DFT results

In2AlP3 (space group P3m1), neutral Al vacancy, 24-atom cell, from the pure elements; GGA-PBEsol (remark: doubtful); defect formation energy 4.57 eV
AlB2-type TiB<sub>2</sub> (space group P6/mmm), neutral boron vacancy (VB), Ti-rich environment, 24 atoms per supercell; RPBE (remark: doubtful: it includes the strain energy of another functional's geometry); defect formation energy 1.92 eV
NbSi<sub>3</sub>C<sub>4</sub> (space group P3m1), neutral carbon vacancy (VC) (site 1 of 4), 32-atom host supercell, chemical potentials taken from the elemental phases; PET-OMat-S (machine-learned potential); defect formation energy 2.76 eV
Pb<sub>4</sub>SSe<sub>2</sub>Te (space group Pmm2), neutral selenium vacancy (VSe) (site 2 of 2), 32-atom host supercell, chemical potentials taken from the elemental phases; PET-OMat-S (machine-learned potential); defect formation energy 2.14 eV
HfZrO<sub>4</sub> (space group P-4m2), neutral native hafnium interstitial (Hf<sub>i</sub>), 24-atom host supercell, chemical potentials taken from the elemental phases; PET-OMat-S (machine-learned potential); defect formation energy 4.24 eV
HfZrSe<sub>4</sub> (space group P-3m1), neutral copper in an interstitial position (Cu<sub>i</sub>), 24-atom host supercell, chemical potentials taken from the elemental phases; PBE+D3(BJ); defect formation energy 0.27 eV
Cu2O (space group Pn-3m), neutral O vacancy, 24-atom cell, O-rich; MACE-MPA-0+D3(BJ) (machine-learned potential); defect formation energy 2.16 eV
Ga<sub>4</sub>TeSe<sub>3</sub> (space group P3m1), neutral selenium vacancy (VSe) (site 3 of 3), 32-atom host supercell, chemical potentials taken from the elemental phases; PBE+D3 (remark: doubtful: it includes the strain energy of another functional's geometry); defect formation energy 3.03 eV
Cd<sub>2</sub>SSe (space group P3m1), neutral selenium vacancy (VSe) (site 2 of 2), 32-atom host supercell, chemical potentials taken from the elemental phases; r²SCAN; defect formation energy 3.09 eV
SnSi<sub>2</sub>Ge<sub>3</sub> (space group I-4m2), neutral tin antisite on the silicon site (SnSi), +1% biaxial (001) strain, 54-atom supercell, elemental reference states; r²SCAN; defect formation energy 0.07 eV
IrO<sub>2</sub>, neutral oxygen vacancy (VO) in a sheet, O-rich environment, 36 atoms per supercell; SevenNet-l3i5 (machine-learned potential); defect formation energy 3.61 eV
HfZrTi<sub>2</sub>N<sub>4</sub> (space group Pmmm), neutral hafnium vacancy (VHf), 32-atom host supercell, chemical potentials taken from the elemental phases; GGA-PBEsol; defect formation energy 4.03 eV
epsilon-Ti2N (space group P42/mnm), neutral O interstitial, 24-atom cell, N-rich; WC (remark: doubtful: it includes the strain energy of another functional's geometry); defect formation energy -4.47 eV
HfTiMo<sub>2</sub>Si<sub>4</sub> (space group C2/m), neutral boron in an interstitial position (B<sub>i</sub>), 32-atom host supercell, chemical potentials taken from the elemental phases; r2SCAN+D3(BJ)-ATM (remark: doubtful: it includes the strain energy of another functional's geometry); defect formation energy 0.47 eV
NbMoSe<sub>4</sub> (space group P-6m2), neutral selenium antisite on the niobium site (SeNb), 24-atom host supercell, chemical potentials taken from the elemental phases; SevenNet-l3i5 (machine-learned potential) (remark: doubtful: it includes the strain energy of another functional's geometry); defect formation energy 4.26 eV
Na<sub>3</sub>K<sub>2</sub>F<sub>5</sub> (space group R-3m), neutral fluorine vacancy (VF) (site 2 of 3), 30-atom host supercell, chemical potentials taken from the elemental phases; GGA-PBE (remark: doubtful: it includes the strain energy of another functional's geometry); defect formation energy 6.55 eV